Computed values

| formula | system | method | remark | result |
|---|---|---|---|---|
| CH₃CNCH₃* → CH₃CNCH₂* + H* on Al/Ir-terminated IrAl(110) | - | rev-vdW-DF2 | a stray imaginary mode, so a lower structure may lie near | C-H distance in the transition state (breaking bond) 1.78 Å; magnitude of the transition state's imaginary frequency (rigid slab) 363 cm-1; net Bader charge on the adsorbate in the transition state -0.52 e; zero-point correction to the forward barrier -0.17 eV |
| Ni(EtCp)2 adsorbed on Ni/Si-terminated NiSi(111) precovered with 2.6 Si per nm² | cell cross-section 1.54 nm^2 | rev-vdW-DF2 | this method missed its lab check on clean surfaces | adsorption energy (negative if bound) -1.88 eV; change in adsorption energy from the clean surface (positive if weaker) 0.27 eV |